{"compound": "Tl2Ga2SSe3", "space_group": "P3m1", "system": "P substituting for Se (site 2 of 3), 16.7% P", "method": "vdW-DF-C09", "remark": "doubtful", "net spin magnetization integrated over the cell [Bohr magnetons]": 0.224, "maximum local spin moment [Bohr magnetons]": 0.099}